First-principles data

ordered Si$_{0.5}$Ge$_{0.5}$ (Pnnm) was studied in GGA-PBEsol, where its compression modulus equals 82 GPa.